DFT results

Calculations on the loss of one H atom from adsorbed CH2CC to the Mo(110) surface, leaving CHCC* and H* with optB88-vdW//rev-vdW-DF2 (remark: not checked against measurements) yield a reaction energy with each species adsorbed separately of -0.33 eV.
With r²SCAN+rVV10//rev-vdW-DF2, we obtain for the loss of one F atom from adsorbed POF3 to the Ir(111) surface, leaving PF2O* and F* (remark: not checked against measurements) a reaction energy with each species adsorbed separately of -0.68 eV.
Calculations on the reaction Si-CH3 + H2S → Si-SH + CH4 of one molecule with one Si-CH3 bond in organosilicate glass (SiCOH) with CH3/Si = 2/3 (Si27C18O45H54 model) (at one 1.83 Å bond picked as typical, with the attacked Si bonded to 3 O and 1 C, and the leaving C to 3 H and 1 Si at angles of 109°, 110° and 113° to the bond) with r²SCAN+rVV10 (remark: this method missed its lab check on reaction energies; the glass is a bond-switching model) yield a reaction energy ΔE (from the isolated molecule and bare glass, byproduct released as gas, negative if favorable) of -0.67 eV.
With RPBE//r²SCAN+rVV10, we obtain for the etch step *Hf + *NH2 + HBr(g) → *Hf-Br + NH3(g) (HBr turning NH2 into NH3) on aminated monoclinic HfO2(001), with 3.8 bridging NH2 and 3.8 bridging OH per nm² (1.06 nm² cell) (remark: not checked against measurements; the surface is metastable, as it has a lower form) a ΔEr from isolated reactants to desorbed products of -0.62 eV, an overall reaction energy at the most favorable site found, separated reactants to separated products of -0.50 eV and a reaction energy to the adsorbed products, referenced to the separated reactants, excluding desorption of -0.88 eV.
Calculations on the reaction Pt(CH3)2(cod)* → Pt(cyclo[CH2CH2CHCHCH2CHCHCH])(CH3)2* + H* on Si-terminated PtSi(011) (axes b < a < c) (cod: 1,5-cyclooctadiene) with RPBE//rev-vdW-DF2 (remark: this method puts whole depositions too far uphill) yield a reaction energy with each species adsorbed separately of -0.57 eV.
With optB88-vdW//rev-vdW-DF2, we obtain for the reaction CHC* + O* → C2* + OH* on Rh(211) (remark: not checked against measurements) a reaction energy with each species adsorbed separately of 0.31 eV.
With optB88-vdW//rev-vdW-DF2, we obtain for the reaction of surface-bound MoF6 with one hydrogen adatom that leaves MoF5 and HF adsorbed on the Mo/N-terminated (001) face of beta-phase Mo2N (remark: this method puts whole depositions too far uphill) a reaction energy with each species adsorbed separately of -0.75 eV.
With RPBE//rev-vdW-DF2, we obtain for the reaction tmm* → CH2C(CH)CH2* + H* on Ru(0001) (tmm: trimethylenemethane) (remark: not checked against measurements) a reaction energy with each species adsorbed separately of 0.33 eV.